Q: What does r2SCAN+rVV10 give for the reaction O-H* + Ta(NMe2)5 → O-Ta(NMe2)4* + HNMe2 (Ta(NMe2)5 = pentakis(dimethylamido)tantalum) on SiOCH, modeled as methylated amorphous SiO₂ with 2.8 Si-CH₃ and 1.4 OH per nm² (simulation cell cross-section 1.45 nm²) (remark: one patch of a glass that a learned potential made; the slab may have a lower form)?
A: The length of the Ta-O bond created by the reaction, measured in the product is 1.97 angstrom.

Task: estimate the optB86b-vdW result for an antiparallel PtSe₂ bilayer undergoing an interlayer translation from the AbC AcB to the AbC BaC registry (under 1 GPa of vertical compressive stress, atomic planes lettered upward, capitals mark anions) (remark: the same calculation in r2SCAN+rVV10 missed its lab check; sensitive to the choice of valence shells).
Answer: width of a shear domain wall in the Frenkel–Kontorova model 2.33 nm

Task: estimate the HSE result for interstitial H near the interface of SiO2 on the polar faces of 4H-SiC (0.3 Å into the amorphous SiO2 from interface 2, the C face, (000-1), of 4H-SiC against SiO2, bonded to 1 C + 1 Si at charge +1, bonded to 1 Si at charge -1) (remark: one site in one model; this method missed its lab check).
Answer: (+1/0) charge transition level above the VBM of 4H-SiC 1.65 eV, E_CBM − ε(+1/0) in 4H-SiC 1.49 eV, (+1/0) charge transition level above the a-SiO₂ VBM 3.98 eV and E_CBM(a-SiO₂) − ε(+1/0) 3.49 eV

Q: What does transition-state theory on optB88-vdW//r2SCAN+rVV10 give for bis(cyclopentadienyl)ruthenium adsorbed on bare Pt(111) (1.07 nm² cell, gas at 10 Pa) (remark: not checked against measurements; crowded by its periodic images; its electronic state is in doubt; the adsorbed molecule has a nearly broken bond)?
A: The log10 of the equilibrium fractional coverage by the intact molecule at 250 °C, ignoring reactions is 0.0.

Task: estimate the HISS result for interstitial-type H defect near the boundary of non-crystalline HfO₂ on non-crystalline SiO₂ (on the a-SiO₂ side, 2.3 Å from interface 2, bonds: 1 O at charge +1, 1 Si at charge -1, Fermi level at the valence band maximum of a-HfO₂, chemical potential from H₂ molecules) (remark: one site in one model; includes a wider rearrangement of the stack; the H stays a proton, with its electrons on the stack's own atoms; not checked against measurements).
Answer: ΔHf (q = 0) 1.60 eV

Q: What does r2SCAN+rVV10 give for the reaction Ga(CH3)3(g) → Ga(CH3)2* + CH3* (dissociative adsorption; Ga(CH3)2 goes to the As atom and CH3 to the Al atom) at two bonded surface atoms (bare Al and bare As) on clean AlAs(110) (1.36 nm² cell)?
A: The zero-point energy correction to the reaction energy from the separated reactants to the product is 0.04 eV.

Q: What does DFT-LDA give for Gd-doped tetragonal (P42/nmc) HfO₂ with Gd on 12.5% of cation sites and compensating vacancies on 3.12% of O sites (no applied stress, one SQS realization with cell contents Hf₂₈Gd₄O₆₂) (remark: the same calculation in r2SCAN+rVV10 missed its lab check; the tetragonal cell is distorted, and is tetragonal only on average)?
A: The relative energy with respect to the ferroelectric Pca2_1 phase is -25.5 meV per formula unit.

Task: estimate the r2SCAN+rVV10//rev-vdW-DF2 result for the reaction AlH2(Me-amd)* → AlH(Me-amd)* + H* on Al/Ir-terminated IrAl(110) (Me-amd: N,N'-dimethylacetamidinate) (remark: this method puts whole depositions too far uphill; a bond is so stretched that an adsorbate may be little more than its pieces).
Answer: ΔE of reaction with adsorbates at infinite separation -0.12 eV